Calculated properties

PdNb2S6 in C2/m by DFT-LDA -> electronic density of states near the Fermi level (within about 0.2 eV) 0.160 states/eV per atom